Calculated properties

[r2SCAN] tetragonal Sr2Pd7ZnP3 (I-4m2), (114) slab: vacuum work function = 3.86 eV
[r2SCAN] orthorhombic Zr2Se (Pnnm), (010) slab: vacuum work function = 3.55 eV
[r2SCAN] orthorhombic BaCa2Al2Si2 (Immm), (001) slab: vacuum work function = 2.47 eV
[r2SCAN+rVV10] tetragonal RbCuTe2 (P4/nmm), (101) slab: vacuum work function = 4.57 eV
[r2SCAN] TiMn2Al5 (I4/mmm), (116) surface: vacuum work function = 4.32 eV
[r2SCAN] FeGe2 (I4/mcm), (312) surface: vacuum work function = 4.41 eV
[r2SCAN] triclinic CuNi3O6 (P-1), (-121) slab: vacuum work function = 5.83 eV
[RPBE] hexagonal YCo3B2 (P6/mmm), (20-21) slab, nonmagnetic calculation: vacuum work function = 3.60 eV
[r2SCAN] YNiSi (Pnma), (101) surface, no spin: vacuum work function = 2.79 eV
[r2SCAN] Mn3As2 (C2/m), (100) surface: vacuum work function = 4.42 eV
[r2SCAN] L12 ScGa3, (211) slab: vacuum work function = 4.00 eV
[r2SCAN] Fe5Si (P-3m1), (11-20) surface: vacuum work function = 4.76 eV
[r2SCAN] hexagonal Co3Ni (P63/mmc), (30-31) slab: vacuum work function = 4.75 eV
[r2SCAN] tetragonal CeZn2Al2 (I4/mmm), (100) slab: vacuum work function = 3.92 eV
[r2SCAN] Ta3Ni2 (I4/mmm), (105) surface, no spin: vacuum work function = 4.57 eV
[r2SCAN] LaNi2Si (Cmcm), (110) surface, no spin: vacuum work function = 2.81 eV